Calculated properties

| Crystal | Space group | Functional | Result |
|---|---|---|---|
| Pd2AuGa | Fmmm | DFT (r2SCAN) | Pd 4d projected DOS at the Fermi level (states/eV per Pd atom) 0.089; Au 5d projected DOS at the Fermi level (states/eV per Au atom) 0.044; Ga 4s projected DOS at the Fermi level (states/eV per Ga atom) 0.088; Ga 4p projected DOS at the Fermi level (states/eV per Ga atom) 0.15 |
| Ir3Ga5 | P-4n2 | DFT (r2SCAN) | E_f -0.52 eV atom⁻¹ |